Simulation summary

DFT (r2SCAN) predicts that LaIn2Ga [P4/mmm, no. 123] has an electrons per atom (filled shells, In 5p) of 1.8, a band centre from the Fermi level (filled shells, In 5p) of -2.63 eV, an electrons per atom (filled shells, Ga 4s) of 1.3, a band centre from the Fermi level (filled shells, Ga 4s) of -5.51 eV, an electrons per atom (filled shells, Ga 4p) of 1.8 and a band centre from the Fermi level (filled shells, Ga 4p) of -2.26 eV.
DFT (r2SCAN) predicts that Zr5Al3S [P63/mcm] has an electrons per atom (filled shells, Zr 4d) of 3.1, a band centre from the Fermi level (filled shells, Zr 4d) of -1.78 eV, an electrons per atom (filled shells, Al 3p) of 2.4, a band centre from the Fermi level (filled shells, Al 3p) of -1.77 eV, an electrons per atom (filled shells, S 3p) of 4.4 and a band centre from the Fermi level (filled shells, S 3p) of -5.62 eV.
DFT (r2SCAN) predicts that Ba3Ag2Si2 [C2/m, no. 12] has an electrons per atom (filled shells, Ba 5p) of 6.0, a band centre from the Fermi level (filled shells, Ba 5p) of -13.94 eV, an electrons per atom (filled shells, Ag 4d) of 9.9, a band centre from the Fermi level (filled shells, Ag 4d) of -4.90 eV, an electrons per atom (filled shells, Si 3p) of 3.7 and a band centre from the Fermi level (filled shells, Si 3p) of -1.72 eV.
DFT (r2SCAN) predicts that Mg2InNbN4 [Pmn21, no. 31] has an electrons per atom (filled shells, In 5s) of 0.8, a band centre from the valence band top (filled shells, In 5s) of -6.06 eV, an electrons per atom (filled shells, In 5p) of 1.2, a band centre from the valence band top (filled shells, In 5p) of -3.56 eV, an electrons per atom (filled shells, Nb 4d) of 3.2 and a band centre from the valence band top (filled shells, Nb 4d) of -2.72 eV.
DFT (r2SCAN) predicts that La2RhIr [Amm2, no. 38] has an electrons per atom (filled shells, La 5d) of 2.1, a band centre from the Fermi level (filled shells, La 5d) of -2.17 eV, an electrons per atom (filled shells, La 4f) of 0.2, a band centre from the Fermi level (filled shells, La 4f) of -1.57 eV, an electrons per atom (filled shells, Rh 4d) of 8.4 and a band centre from the Fermi level (filled shells, Rh 4d) of -1.95 eV.
DFT (r2SCAN) gives ScAgGa [P63/mmc, no. 194] an electrons per atom (filled shells, Ga 4p) of 2.8 and a band centre from the Fermi level (filled shells, Ga 4p) of -2.53 eV.
r²SCAN+U predicts that K4YNp3O12 [C2/m] has an electrons per atom (filled shells, K 3p) of 6.0, a band centre from the valence band top (filled shells, K 3p) of -12.74 eV, an electrons per atom (filled shells, Y 4d) of 1.1, a band centre from the valence band top (filled shells, Y 4d) of -3.42 eV, an electrons per atom (filled shells, Np 6d) of 1.6 and a band centre from the valence band top (filled shells, Np 6d) of -3.88 eV.
DFT (r2SCAN) gives LiAcPt2In [I-4m2, no. 119] an electrons per atom (filled shells, In 5s) of 1.2, a band centre from the Fermi level (filled shells, In 5s) of -5.95 eV, an electrons per atom (filled shells, In 5p) of 2.1 and a band centre from the Fermi level (filled shells, In 5p) of -2.94 eV.
DFT (r2SCAN) gives Ni5Ga3 [Cmmm, no. 65] an electrons per atom (filled shells, Ni 3d) of 8.9, a band centre from the Fermi level (filled shells, Ni 3d) of -2.13 eV, an electrons per atom (filled shells, Ga 4s) of 1.2, a band centre from the Fermi level (filled shells, Ga 4s) of -7.68 eV, an electrons per atom (filled shells, Ga 4p) of 2.5 and a band centre from the Fermi level (filled shells, Ga 4p) of -4.62 eV.
DFT (r2SCAN) predicts that RbIrPbH6 [P3m1] has an electrons per atom (filled shells, Rb 4p) of 6.0, a band centre from the valence band top (filled shells, Rb 4p) of -10.46 eV, an electrons per atom (filled shells, Ir 5d) of 8.0, a band centre from the valence band top (filled shells, Ir 5d) of -2.18 eV, an electrons per atom (filled shells, Pb 6s) of 1.9 and a band centre from the valence band top (filled shells, Pb 6s) of -6.66 eV.
DFT (r2SCAN) gives TlGeAsO6 [P312, no. 149] an electrons per atom (filled shells, Ge 4p) of 0.9, a band centre from the valence band top (filled shells, Ge 4p) of -4.21 eV, an electrons per atom (filled shells, As 4s) of 0.7, a band centre from the valence band top (filled shells, As 4s) of -9.23 eV, an electrons per atom (filled shells, As 4p) of 1.2 and a band centre from the valence band top (filled shells, As 4p) of -4.98 eV.
DFT (r2SCAN) gives NbSb3O8 [Pc] an electrons per atom (filled shells, Nb 4d) of 2.5, a band centre from the valence band top (filled shells, Nb 4d) of -4.12 eV, an electrons per atom (filled shells, Sb 5s) of 1.3, a band centre from the valence band top (filled shells, Sb 5s) of -6.38 eV, an electrons per atom (filled shells, Sb 5p) of 1.3 and a band centre from the valence band top (filled shells, Sb 5p) of -4.13 eV.